DFT results

CrNb₃ [No. 194] / r²SCAN-L / average volume per atom: 17.0 Å^3/atom